Calculated properties

We ran r2SCAN + T-matrix and Boltzmann transport on vanadium on the Ga site in β-Ga2O3 (C2/m) (octahedrally coordinated Ga site, q = +2, defect density 1e20 cm⁻³, without phonon-carrier scattering, orientation-averaged) (remark: this method missed its lab check on dopants that give free carriers; the defect's scattering is probably a little low; the change in the bonds probably reaches beyond the atoms calculated) and found that its lattice thermal conductivity at 200 K is 22.9 W/(m K), its lattice thermal conductivity at 400 K is 11.4 W/(m K) and its lattice thermal conductivity at 600 K is 7.75 W/(m K).
We ran r2SCAN + T-matrix and Boltzmann transport on a N_O center in bixbyite In2O3 (charge -1, defect conc. 1E20 cm-3, w/o free-carrier scattering) (remark: this method missed its lab check on dopants that give free carriers; the defect's scattering is probably a little low) and found that its lattice thermal conductivity at 200 K is 22.8 W/(m K), its lattice thermal conductivity at 400 K is 9.54 W/(m K) and its lattice thermal conductivity at 600 K is 6.29 W/(m K).
We ran PBEsol (partly with r2SCAN force constants) + T-matrix and Boltzmann transport on Mn on Zn's site in wurtzite ZnO (P63mc) (neutral, 5 unpaired electrons, 1e20 defects/cm³, averaged over directions) (remark: the same calculation in r2SCAN missed its lab check; leaves out scattering by the defect's spin or reorientation) and found that its lattice thermal conductivity at 200 K is 68.5 W/(m K), its lattice thermal conductivity at 400 K is 29.7 W/(m K) and its lattice thermal conductivity at 600 K is 17.9 W/(m K).
When a Mn_Ge center in α-Ge (neutral defect with 3 unpaired electrons, concentration 1 × 10²⁰ cm⁻³) is calculated with r2SCAN + T-matrix and Boltzmann transport (remark: this method missed its lab check; leaves out scattering by the defect's spin or reorientation), the lattice thermal conductivity at 200 K is 39.4 W/(m K), the lattice thermal conductivity at 400 K is 23.8 W/(m K) and the lattice thermal conductivity at 600 K is 17.3 W/(m K).
When a Fe_i center in hexagonal GaN (charge state +2, 4 unpaired electrons, free-carrier scattering neglected, defect concentration 1 × 10²⁰ cm⁻³, directionally averaged) is calculated with r2SCAN + T-matrix and Boltzmann transport (remark: this method missed its lab check on dopants that give free carriers; the defect's scattering is probably a little low; leaves out scattering by the defect's spin or reorientation), the lattice thermal conductivity at 200 K is 131 W/(m K), the lattice thermal conductivity at 400 K is 71.8 W/(m K) and the lattice thermal conductivity at 600 K is 53.0 W/(m K).
We ran PBEsol (partly with r2SCAN force constants) + T-matrix and Boltzmann transport on a Ge_As center in zinc blende AlAs (F-43m) (defect charge +1, spin moment 2 μB, concentration 1·10²⁰ cm⁻³, neglecting scattering by free electrons and holes) (remark: the same calculation in r2SCAN missed its lab check on dopants that give free carriers; the defect's scattering is probably a little low; leaves out scattering by the defect's spin or reorientation; rough, as its electronic state depends on the k-points; sensitive to a small gap between the defect's levels) and found that its lattice thermal conductivity at 200 K is 45.1 W/(m K), its lattice thermal conductivity at 400 K is 26.1 W/(m K) and its lattice thermal conductivity at 600 K is 18.4 W/(m K).
When Al on C's site in 4H-SiC (P63mc) (4H polytype, hexagonal (h) C site, charge +4, 1 unpaired electron, Al relaxed off the site, like an interstitial beside a vacancy, no free-carrier scattering, 1e20 defects/cm³, averaged over directions) is calculated with r2SCAN + T-matrix and Boltzmann transport (remark: this method missed its lab check on dopants that give free carriers; the defect's scattering is probably a little low; leaves out scattering by the defect's spin or reorientation; rough, as its electronic state depends on the k-points), the lattice thermal conductivity at 200 K is 196 W/(m K), the lattice thermal conductivity at 400 K is 98.0 W/(m K) and the lattice thermal conductivity at 600 K is 70.7 W/(m K).
When Ti on Al's site in wurtzite AlN (P63mc) (charge -1, 2 unpaired electrons, no free-carrier scattering, 1e20 defects/cm³, averaged over directions) is calculated with PBEsol (partly with r2SCAN force constants) + T-matrix and Boltzmann transport (remark: the same calculation in r2SCAN missed its lab check on dopants that give free carriers; the defect's scattering is probably a little low; leaves out scattering by the defect's spin or reorientation), the lattice thermal conductivity at 200 K is 215 W/(m K), the lattice thermal conductivity at 400 K is 111 W/(m K) and the lattice thermal conductivity at 600 K is 78.2 W/(m K).